Simulation summary

Q: What does PBE give for CsKCr4As4 (C2/m) (at 4 GPa)?
A: The lattice parameter along the a axis is 16.31 angstrom, the b-axis length is 3.756 angstrom, the unit-cell parameter c is 6.543 angstrom, the density is 5.746 g/cc, the mean nearest-neighbour (NN) spacing is 2.584 angstrom and the shortest As–X distance (X in the first shell) is 2.405 angstrom.

Q: What does PBEsol give for Li4GeO4 (P-1)?
A: The lattice parameter along the a axis is 5.135 angstrom, the b-axis length is 5.162 angstrom, the unit-cell parameter c is 7.624 angstrom, the density is 3.092 g/cc, the mean nearest-neighbour (NN) spacing is 1.849 angstrom and the shortest Ge–X distance (X in the first shell) is 1.748 angstrom.